Calculated properties

* dangling bond on an N atom bonded to three Ga, near the Al2O3–Al0.25Ga0.75N(0001) interface, 1.2 Å deep in Al0.25Ga0.75N, interface 2, N-face (000-1) Al0.25Ga0.75N/Al2O3: DFT-HSE06 (remark: one site in one model; shallow levels aren't counted) thermodynamically stable charge state for EF at the Al0.25Ga0.75N valence band maximum 0.00 e, q (EF at Al0.25Ga0.75N CBM) -1 e
* 2Si+1Ga-backed N dangling-bond trap near Si3N4 on polar-face Al0.25Ga0.75N, 1.1 Å into the amorphous Si3N4 from interface 1, the metal face, (0001), of Al0.25Ga0.75N against Si3N4: TASK (remark: one site in one model; shallow levels aren't counted) thermodynamically stable charge state for EF at the Al0.25Ga0.75N valence band maximum 1 e, q (EF at Al0.25Ga0.75N CBM) -1 e
* an N dangling bond (backed by two Al and one Ga) near the interface of SiO2 on the polar faces of Al0.25Ga0.75N, 1.0 Å into the Al0.25Ga0.75N from interface 2, the N face, (000-1), of Al0.25Ga0.75N against SiO2: DFT-HSE06 (remark: one site in one model; shallow levels aren't counted) thermodynamically stable charge state for EF at the Al0.25Ga0.75N valence band maximum 0.00 e, q (EF at Al0.25Ga0.75N CBM) -1 e